DFT results

We ran LDA on ScInN2 (P-4m2, tetragonal) (+1% isotropic strain within the (001) plane) and found that its calculated smallest direct gap is 2.057 eV.